Simulation summary

DFT (r2SCAN) run on Y₂CdS₄ thiospinel finished: static dielectric constant = 13